Task: estimate the rev-vdW-DF2 result for SnGeHf<sub>2</sub>Br<sub>12</sub> [C2/m].
Answer: mixing energy relative to SnHfBr<sub>6</sub> and GeHfBr<sub>6</sub> in the C2/m structure 1.098 meV/atom